Au3BaSb(001) surface (space group Cmcm) by DFT-r2SCAN → workfunction 3.5 eV
Li2O (space group Pnma) by DFT-HSE06 → calculated E_g (direct) 7.49 eV